Simulation summary

## Sr3Fe2O5 [Immm]
r2SCAN+U results
magnetic moment per atom: 0.00 μB/atom